1. TaW5Si2 [Pmma, No. 51], (001) face: r²SCAN (remark: on (001), nearest to Si) dissociative adsorption barrier of gas-phase H2O (r2SCAN) 0.10 eV, r2SCAN H2O* dissociation barrier 0.31 eV, transition-state energy ETS for dissociative adsorption of H2O (r²SCAN) 0.1 eV
2. Fe3Ni20B6 [Fm-3m], (111) surface: r²SCAN (remark: on (111), O next to Ni, H to Fe and Ni) dissociative adsorption barrier of gas-phase H2O (r2SCAN) 0.11 eV, r2SCAN H2O* dissociation barrier 0.82 eV, transition-state energy ETS for dissociative adsorption of H2O (r²SCAN) 0.11 eV
3. L12 MgPt3, (111) face: r²SCAN (remark: on (111), nearest to Mg and Pt) dissociative adsorption barrier of gas-phase H2O (r2SCAN) 0.08 eV, r2SCAN H2O* dissociation barrier 0.80 eV, transition-state energy ETS for dissociative adsorption of H2O (r²SCAN) 0.08 eV, E_ads(dissociated H2O, adjacent fragments, r2SCAN) -0.56 eV
4. Ti3NbN4 [Pm-3m, No. 221], (100) face: r²SCAN (remark: on the TiN side of (100), with the saddle 0.38 eV below the gas) dissociative adsorption barrier of gas-phase H2O (r2SCAN) 0.00 eV
5. Ta2WAu [P42/mmc], (211) surface: r²SCAN (remark: on (211), with the saddle 0.93 eV below the gas) dissociative adsorption barrier of gas-phase H2O (r2SCAN) 0.00 eV
6. Pd7Tl [P4/mmm, No. 123], (112) face: r²SCAN (remark: on (112), next to Pd) dissociative adsorption barrier of gas-phase H2O (r2SCAN) 0.74 eV, r2SCAN H2O* dissociation barrier 1.11 eV, transition-state energy ETS for dissociative adsorption of H2O (r²SCAN) 0.74 eV, E_ads(dissociated H2O, adjacent fragments, r2SCAN) 0.09 eV
7. Ta3Be2B4 [C2/m, No. 12], (001) face: r²SCAN (remark: on the Be side of (001), with the saddle 0.63 eV below the gas) dissociative adsorption barrier of gas-phase H2O (r2SCAN) 0.00 eV
8. Nb3V9Au6C8 [P31m, No. 157], (0001) face: r²SCAN (remark: on the second side of (0001), next to Au) dissociative adsorption barrier of gas-phase H2O (r2SCAN) 1.35 eV, r2SCAN H2O* dissociation barrier 1.61 eV, transition-state energy ETS for dissociative adsorption of H2O (r²SCAN) 1.35 eV, E_ads(dissociated H2O, adjacent fragments, r2SCAN) 1.31 eV
9. Fe3Co8Ni12B6 [Fm-3m, No. 225], (111) face: r²SCAN (remark: on the Co side of (111), O next to Fe, H to Co and Fe) dissociative adsorption barrier of gas-phase H2O (r2SCAN) 0.13 eV, r2SCAN H2O* dissociation barrier 0.94 eV, transition-state energy ETS for dissociative adsorption of H2O (r²SCAN) 0.13 eV
10. Ni7Ge3 [C2/c, No. 15], (001) face: r²SCAN (remark: on (001), next to Ni) dissociative adsorption barrier of gas-phase H2O (r2SCAN) 0.72 eV, r2SCAN H2O* dissociation barrier 1.23 eV, transition-state energy ETS for dissociative adsorption of H2O (r²SCAN) 0.72 eV
11. TiMo2Au [P4_2/mmc, No. 131], (001) face: r²SCAN (remark: on (001), with the saddle 0.79 eV below the gas) dissociative adsorption barrier of gas-phase H2O (r2SCAN) 0.00 eV
12. Sc6Rh8Hg3 [P4/mmm, No. 123], (001) face: r²SCAN (remark: on (001), O nearest to Hg, H to Rh) dissociative adsorption barrier of gas-phase H2O (r2SCAN) 1.59 eV, r2SCAN H2O* dissociation barrier 1.75 eV, transition-state energy ETS for dissociative adsorption of H2O (r²SCAN) 1.59 eV